Simulation summary

platinum vanadium molybdenum sulfide (PtVMoS6) (Cm, monoclinic) was studied in r2SCAN+rVV10, where its average nearest-neighbor distance at the 3-coordinate S site equals 2.392 angstrom. potassium gold cadmium sulfide (KAuCdS2) (P2/c, monoclinic) was studied in DFT-r2SCAN, where its average nearest-neighbor distance at the 3-coordinate S site equals 2.524 angstrom. Within r2SCAN+D3(BJ), zirconium tantalum tin sulfide (ZrTaSn2S8) (P2/m, monoclinic) is found to have an average nearest-neighbor distance at the 3-coordinate S site of 2.553 angstrom.